Simulation summary

Task: estimate the r²SCAN result for Ir2CuAl4 [R-3m] (+1.5% shear strain between [1-100] and [11-20]).
Answer: calculated band gap 0.0 eV

Q: What does r²SCAN give for Bi2Pb2STe4 [R3m, no. 160]?
A: The calculated band gap is 0.4 eV.

Task: estimate the HSE result for Sr6GeO8 [Fm-3m, no. 225].
Answer: calculated band gap 3.2 eV

Q: What does HSE give for Cu3As [Pm-3m, no. 221]?
A: The calculated band gap is 1.7 eV.